half-Heusler ZrPtSn, uniaxially strained by -1.5% along [001] / r2SCAN meta-GGA (remark: without LO-TO splitting) / highest phonon wavenumber at q = 0 (without LO–TO splitting): 200 cm-1
Cs2RbBi3Te2SSe3 (space group P1, No. 1) / r2SCAN+D3(BJ)-ATM (remark: doubtful) / directionally averaged hole effective mass (harmonic mean): 0.861 m₀
MgCdSTe (space group Pmm2), -4.5% biaxial strain in the (001) plane, other dimensions held / r2SCAN meta-GGA / mean nearest-neighbor separation: 2.502 Å / shortest Te–neighbor distance in the first coordination shell: 2.677 Å / largest Te–ligand distance in the first coordination shell: 2.722 Å
NaSc2BiO6 (space group R3, No. 146) / DFT (PBEsol) / elastic stiffness coefficient c33: 179.6 GPa / elastic stiffness coefficient c44: 55.08 GPa / ν (Hill average): 0.297 / longitudinal sound velocity v_l (polycrystalline): 6.007 km/s / polycrystalline shear wave velocity: 3.227 km/s / θ_D from the mean sound velocity: 460.0 K